DFT results

CaFe2BiO6 (R3, #146), Ru-for-Fe substitution (Ru_{Fe}) (site 2 of 2), substitution level 1/8 by DFT (PBEsol) → density of states within about 0.4 eV of the Fermi level 0.465 states/eV per atom, spin polarisation near the Fermi level -56.02 %, net spin moment of the cell 23.58 μB, largest spin moment on one atom 3.202 μB
FeCo2Ni5 (Cmmm) by optB88-vdW → net moment 1.1 μB per atom
In3GaN4 (P-4m2, #115), B-for-Ga substitution (B_{Ga}), substitution level 1/8 by HSE12s → calculated widest gap near the Fermi level 1.040 eV, calculated gap between filled and empty levels 1.040 eV
CsRbMnI6 (F-43m) by WC → volume 37 Å³ per atom
Ag2GeS3 (Cmc21, #36), Br-for-S substitution (Br_{S}) (next to 1 Ge), substitution level 1/24 by DFT (PBEsol) (remark: doubtful: a missing or small moment may come from starting with too little spin, or none) → calculated gap between filled and empty levels 0.000 eV
RbMgIrCl6 (P312, #149), neutral Rb interstitial (Rb_{i}), periodic cell with 27 atoms by B1WC → calculated widest gap near the Fermi level 2.536 eV, net spin moment of the cell 1 μB, largest spin moment on one atom 0.228 μB
Rb2ScAgF6 (I4/mmm, #139), Br-for-F substitution (Br_{F}), substitution level 1/18 by DFT (PBEsol) → substitution energy 2.6 eV
Mg4Sn3 (Immm, #71) by DFT (r2SCAN) → density of states within about 0.2 eV of the Fermi level 0.354 states/eV per atom
TaNiPdAu (F222) by RPA@r2SCAN → energy of mixing from TaPd2Au and TaNi2Au in the I4/mmm structure 22.54 meV/atom
MoRh3Zn2 (P4/mmm), (101) surface, 8.2 Å film by WC → density of states within about 0.2 eV of the Fermi level 0.787 states/eV per atom
In2GaBAs4 (Pmm2, #25), S-for-As substitution (S_{As}) (next to 2 B), substitution level 1/16 by r2SCAN+D4 → calculated gap between filled and empty levels 0.000 eV
(010)-oriented PtPdTe2Se2 surface (Pc, #7), 13.0 Å slab by HISS+SOC → work function 4.6 eV
Ga4Te2SeS, neutral Ga-site vacancy (V_{Ga}) (site 7 of 8) in a sheet, periodic cell with 32 atoms by TM (remark: doubtful) → work function 5.5 eV
Sc3Pd2Ge4 (C2/m), neutral Sc vacancy (13-fold site), 27-atom cell by DFT (r2SCAN) → mean outward shift of the defect site's first shell of neighbours -0.031 Å, largest shift of a host atom 0.123 Å
BiMnO3 (Pnma), (100) surface, 11.2 Å film by r2SCAN+rVV10 (remark: doubtful: it includes the strain energy of another functional's geometry) → surface energy 1.0 J/m²
Sc3P (Pnma, #62) by hybrid DFT (HSE06) → density of states within about 0.4 eV of the Fermi level 0.533 states/eV per atom
ScIn3GaN5 (Imm2, #44) by MACE-MPA-0 (machine-learned potential) → volume 15 Å³ per atom
Ba5Au2Bi (Fmmm, #69), La-for-Ba substitution (La_{Ba}) (14-fold site), substitution level 1/20 by DFT (r2SCAN) (remark: doubtful: the moment doesn't fit the electron count, so bands are partly filled on this k-mesh) → net spin moment of the cell 0.544 μB, largest spin moment on one atom 0.083 μB
SrAu3Ga2 (P6/mmm, #191) by DFT (r2SCAN) → density 11.00 g/cm³, mean distance to the nearest neighbour 2.791 Å
MnFeCo3Ni3 (Pmmm, #47), vanadium-for-Mn substitution, substitution level 1/4 by DFT (PBEsol) (remark: doubtful) → substitution energy -1.0 eV
HfAsP (P4/nmm, #129), Zr-for-Hf substitution (Zr_{Hf}), substitution level 1/8 by r2SCAN+SOC → density of states within about 0.4 eV of the Fermi level 0.299 states/eV per atom
Sr2ZnPAs (Cmc21, #36) by hybrid DFT (HSE06) (remark: doubtful) → mean electron mass 0.20 electron masses
(10-11)-oriented Ba2SeH2 surface (P-3m1, #164), 13.9 Å slab by HISS → electron affinity 0.7 eV
In2BiSb (P-4m2, #115) by MACE-MPA-0 (machine-learned potential) → volume 38 Å³ per atom